When Np1 Rb2 Se3 (C2/m, No. 12) is calculated with r2SCAN+rVV10, the nearest neighbours (Np–Se) is 2.86 Å and the nearest neighbours (Rb–Se) is 3.25 Å.
When Ag1 Cu1 La2 O2 Te2 (P-4m2, No. 115) is calculated with DFT (r2SCAN), the nearest neighbours (La–O) is 2.41 Å, the nearest neighbours (Ag–Te) is 2.78 Å and the nearest neighbours (Cu–Te) is 2.78 Å.
When Ag1 Ga2 Pd3 (P4/mmm, No. 123) is calculated with DFT (r2SCAN), the nearest neighbours (Pd–Ga) is 2.56 Å and the nearest neighbours (Pd–Ag) is 2.87 Å.
We ran r2SCAN+rVV10 on Cr1 Ge1 O1 S1 (Amm2, No. 38) and found that its nearest neighbours (Ge–O) is 2.03 Å, its nearest neighbours (Cr–O) is 2.05 Å and its nearest neighbours (Cr–S) is 2.44 Å.
We ran DFT (r2SCAN) on Co13 Ir2 (P-1, No. 2) and found that its nearest neighbours (Co–Co) is 2.45 Å and its nearest neighbours (Co–Ir) is 2.52 Å.
When K2PbSnSb2 (P3m1) is calculated with r2SCAN+rVV10, the nearest neighbours (Sn–Sb) is 3.06 Å, the nearest neighbours (Pb–Sb) is 3.19 Å, the nearest neighbours (K–Sn) is 3.57 Å and the nearest neighbours (K–K) is 3.58 Å.
When Zr2Au3Al2 (C2/m) is calculated with DFT (r2SCAN), the nearest neighbours (Au–Al) is 2.54 Å and the nearest neighbours (Zr–Al) is 2.88 Å.
When Ac1 Br6 Ca1 Na1 (P-31c, No. 163) is calculated with r2SCAN+rVV10, the nearest neighbours (Ca–Br) is 2.88 Å, the nearest neighbours (Na–Br) is 3.00 Å and the nearest neighbours (Ac–Br) is 3.04 Å.